Computed values

1. cubic TiIr6Rh (space group Fm-3m, #225): MS-B86bl V/N 14.0 Å3/atom